Simulation summary

amorphous gallium zinc oxide with an atomic Ga:Zn ratio of 1:1, O vacancy (charge +1; the missing O was bonded to 3 Ga; nearest metals Ga at 1.9 Å, Ga at 2.3 Å, Zn at 2.8 Å, Ga at 3.0 Å and Zn at 3.4 Å) by HSE06 (remark: not checked against measurements; a learned potential made the glass) → energy of charge state q minus the mean energy of states q−1 and q+1 (q is never stable when positive) 1.54 eV